First-principles data

formula & symmetry & functional & result \\
\hline
Mg3NiRh2 & Cmmm & r2SCAN & G-modulus 61.8 GPa; elastic modulus 157 GPa; Poisson ratio (ν) 0.27; crystallographic density D$_{x}$ 6.47 g cm⁻³; modulus of hydrostatic compression 115 GPa; universal elastic anisotropy index 0.46 \\
C16H8Br2O4 & C2/c & r2SCAN+rVV10 & m*$_{DOS}$ (electrons) 5.9 m0; N$_{C}$ (300 K) 3.6e+20 cm⁻³; energy difference between the first and second conduction bands 0.03 eV; effective mass (holes) 5.9 m0; m$_{h}$* (DOS) 9.6 m0; effective density of states in the valence band at 300 K 7.5e+20 cm⁻³ \\
C11H8N2OPbS & P-1 & r2SCAN+rVV10 & valence-band separation E$_{v1}$ − E$_{v2}$ 0.00 eV \\
C$_{14}$H$_{6}$N$_{4}$O$_{7}$ & #4 & r2SCAN+rVV10 & m*$_{h}$,b 26 m0; valence-band hole effective mass at an angle of 3° to a 39 m0 \\
RbNa2Ge2Br7 & Imm2 & r2SCAN+rVV10 & average volume of rubidium atoms by Bader partitioning 32.2 Å³; average volume of sodium atoms by Bader partitioning 9.1 Å³; average volume of germanium atoms by Bader partitioning 18.1 Å³; average volume of bromine atoms by Bader partitioning 39.1 Å³ \\
YAcUO$_{6}$ & #163 & r2SCAN & cell volume per atom 16.8 Å³ per atom \\
SrMg$_{2}$Ge & #129 & r2SCAN & Ge 4s orbital occupancy per atom 1.7; occupied Ge 4s band centre relative to E$_{F}$ -8.51 eV; Ge 4p orbital occupancy per atom 4.5; occupied Ge 4p band centre relative to E$_{F}$ -2.26 eV \\
manganese monouranate & #74 & r2SCAN+U & m*$_{DOS}$ (electrons) 7.3 m0; N$_{C}$ (300 K) 5e+20 cm⁻³; splitting between the lowest CB and the next like-spin CB 0.00 eV; energy of the opposite-spin conduction band minimum above the CBM 0.11 eV; effective mass (holes) 1.4 m0; m$_{h}$* (DOS) 1.8 m0 \\
Ca$_{2}$IrZn$_{7}$ & #115 & r2SCAN & electric field gradient V$_{zz}$ at Ca 0.25 ×10²¹ V/m²; asymmetry parameter of the electric field gradient at Ca 0.83; Ca quadrupolar coupling constant C$_{Q}$ (absolute value) 0.249 MHz; highest ν$_{NQR}$(Ca) 0.049 MHz \\
ZnGa2Te3Se & P1 & r2SCAN+rVV10 & G-modulus 23.9 GPa; elastic modulus 59.6 GPa; Poisson ratio (ν) 0.25; crystallographic density D$_{x}$ 5.55 g cm⁻³; modulus of hydrostatic compression 39.0 GPa; universal elastic anisotropy index 0.87 \\
Ca$_{2}$Rh$_{3}$PdAs$_{4}$ & #115 & r2SCAN & As 4p orbital occupancy per atom 3.7; occupied As 4p band centre relative to E$_{F}$ -4.13 eV \\
TaRhPt$_{2}$ & #38 & r2SCAN & DOS at the Fermi level 0.31 per eV per atom \\